SOGGA11 run on monoclinic nickel copper tin antimonide NiCu2Sn2Sb2 (Cm) (remark: doubtful: it includes the strain energy of another functional's geometry) finished: E_mix (ref. NiCu2Sn4 and NiCu2Sb4, both R-3m) = 16.11 meV atom⁻¹